Simulation summary

## a free-standing (-111) film of 6 cation layers cut from monoclinic (P21/c) Hf0.5Zr0.5O2, Hf and Zr in alternate planes, with 2 H2O taken up on each face, doped with 2 Gd for Hf and 1 O vacancy per 44 Å² cell, dopants in the outermost cation layer at the face with the higher vacuum level before doping
one-shot HSE06 on r2SCAN+rVV10 orbitals and geometries results
remark: not checked against measurements; sensitive to the arrangement of H; the k-mesh can miss a band edge; 4f levels left out
surface ionization energy, face with the higher undoped-film vacuum level: 5.84 eV
surface ionization energy, face with the lower undoped-film vacuum level: 7.31 eV
electron affinity at the face with the higher pre-doping vacuum level: 0.75 eV
χ, face with the lower vacuum level pre-doping: 2.23 eV
computed band gap (counting any surface states): 5.08 eV